Computed values

compound; case; theory; remark; result
a-HfO2 (6.7 OH/nm²); "reaction O-H* + InMe3 → O-InMe2* + CH4 (InMe3 = trimethylindium) at a full inhibitor layer of butanethiol (bound by BuSH + OH* → C4H9S* + H2O; 3.3 per nm²), slab cell with a surface area of 1.19 nm²"; HSE06-D3(BJ)//r²SCAN+rVV10; "not checked against measurements; one patch of a glass that a learned potential made"; "TS energy relative to separated reactants -0.23 eV; activation energy from the adsorbed state 0.72 eV; ΔE‡ shift of the TS level by the inhibitor (inhibited − uninhibited, best site on each) 0.60 eV; final-state energy with products adsorbed, relative to reactants at infinite separation -2.14 eV; reaction energy including product desorption, relative to the separated reactants -1.98 eV"
clean TiN(100); "reaction Mo(CO)6 → Mo(CO)5* + CO* at a full inhibitor layer of aniline (bound by aniline → C6H6N* + ½ H2; 4.5 per nm²), less one molecule per cell,, slab cell with a surface area of 1.78 nm²"; rev-vdW-DF2//r²SCAN+rVV10; not checked against measurements; final-state energy with products adsorbed, relative to reactants at infinite separation 0.58 eV
α-cristobalite SiO2(101) with 4.9 single silanols per nm²; reaction Mo(PhEt)2 → Mo(PhEt)* + PhEt (Mo(PhEt)2 = bis(ethylbenzene)molybdenum), 1.63 nm² cell; optB88-vdW//r²SCAN+rVV10; not checked against measurements; reaction energy including product desorption, relative to the separated reactants 2.12 eV
bare ruthenium(0001); "reaction C3H8ClSi* + H2O → SiMe3Cl + OH* at a full inhibitor layer of chlorotrimethylsilane (bound by SiMe3Cl → SiC3H8Cl* + ½ H2; 2.5 per nm²), supercell area 1.57 nm², p_gas = 10 Pa"; transition-state theory on rev-vdW-DF2//r²SCAN+rVV10; "r2SCAN+rVV10 missed its lab check on layers' densities and losses; a barrierless path may exist; a higher saddle may lie on the way; includes a rearrangement of the surface; other bonds change too; some of the layer's molecules broke further as it was packed; the loss may only thin the layer"; "log10 of the net turnover frequency in s⁻¹ at 150 °C, neglecting competing reactions 1.4; log10 of the net turnover frequency in s⁻¹ at 250 °C, neglecting competing reactions 1.3; log10 of the net turnover frequency in s⁻¹ at 350 °C, neglecting competing reactions 1.2; log10 of the net turnover frequency in s⁻¹ at 450 °C, neglecting competing reactions 1.2"
bare tungsten(110); "reaction CHO2* + H2 → HCOOH + H* at a full inhibitor layer of HCOOH (bound by HCOOH → CHO2* + ½ H2; 7.4 per nm²), supercell area 1.48 nm², p_gas = 10 Pa"; transition-state theory on rev-vdW-DF2//r²SCAN+rVV10; "r2SCAN+rVV10 missed its lab check on layers' densities and losses; a higher saddle may lie on the way; the loss may only thin the layer"; "log10 of the net turnover frequency in s⁻¹ at 150 °C, neglecting competing reactions -14.1; log10 of the net turnover frequency in s⁻¹ at 250 °C, neglecting competing reactions -9.9; log10 of the net turnover frequency in s⁻¹ at 350 °C, neglecting competing reactions -7.1; log10 of the net turnover frequency in s⁻¹ at 450 °C, neglecting competing reactions -5.2"
bare molybdenum(110); "AlCl3 adsorbed on a full inhibitor layer of (dimethylamino)trimethylsilane (bound by SiMe3(NMe2) → SiC5H14N* + ½ H2; 2.0 per nm²), supercell area 1.54 nm², p_gas = 10 Pa"; transition-state theory on optB88-vdW//r²SCAN+rVV10; "not checked against measurements; the inhibitors move aside, over an unknown barrier; with estimated vibrations"; log₁₀ of the equilibrium fractional surface coverage of the undissociated molecule at 250 °C, reactions excluded 0.0